Calculated properties

At the HSE level, RbNiRuCl6 (space group P312) shows a maximum absolute site-projected moment within Ni spheres of 1.69 μ_B and a maximum absolute site-projected moment within Ru spheres of 0.74 μ_B.

According to HSE, Ni9Ge2Si (space group P4/mmm) has a maximum absolute site-projected moment within Ni spheres of 0.63 μ_B.

At the HSE level, AgPb2IrO6 (space group R3) shows a maximum absolute site-projected moment within Ir spheres of 0.83 μ_B and a maximum absolute site-projected moment within O spheres of 0.14 μ_B.

At the HSE level, Cs7Fe4F15 (space group P21/c) shows a maximum absolute site-projected moment within Fe spheres of 3.42 μ_B.

According to HSE, Cu2C2N3H2Cl2 (space group Imma) has a maximum absolute site-projected moment within Cu spheres of 0.70 μ_B.

According to HSE, Cs2Cu3FeF12 (space group C2/m) has a maximum absolute site-projected moment within Fe spheres of 4.07 μ_B, a maximum absolute site-projected moment within Cu spheres of 1.07 μ_B and a maximum absolute site-projected moment within F spheres of 0.13 μ_B.

At the HSE level, PdRhTeO6 (space group P-31c) shows a maximum absolute site-projected moment within Pd spheres of 0.65 μ_B.

According to HSE, Cs2KMnCl6 (space group I4/mmm) has a maximum absolute site-projected moment within Mn spheres of 3.72 μ_B.

At the HSE level, NaCu6InO8 (space group Pm-3) shows a maximum absolute site-projected moment within Cu spheres of 0.68 μ_B.

According to HSE, CeB2O4F (space group Pbca) has a maximum absolute site-projected moment within Ce spheres of 0.94 μ_B.

At the HSE level, FeClO2 (space group P2/c) shows a maximum absolute site-projected moment within Fe spheres of 4.06 μ_B.

According to HSE, C18H28CuN6O10 (space group P-1) has a maximum absolute site-projected moment within Cu spheres of 0.70 μ_B.

According to HSE, CsRbAuF6 (space group Cm) has a maximum absolute site-projected moment within Au spheres of 0.40 μ_B and a maximum absolute site-projected moment within F spheres of 0.23 μ_B.

At the HSE level, KAg3F6 (space group Cmmm) shows a maximum absolute site-projected moment within Ag spheres of 0.56 μ_B and a maximum absolute site-projected moment within F spheres of 0.11 μ_B.

At the HSE level, monoclinic CeNbO4 shows a maximum absolute site-projected moment within Ce spheres of 0.95 μ_B.

According to HSE, CuMnCr2O6 (space group R3) has a maximum absolute site-projected moment within Mn spheres of 2.74 μ_B, a maximum absolute site-projected moment within Cr spheres of 2.44 μ_B, a maximum absolute site-projected moment within Cu spheres of 0.74 μ_B and a maximum absolute site-projected moment within O spheres of 0.12 μ_B.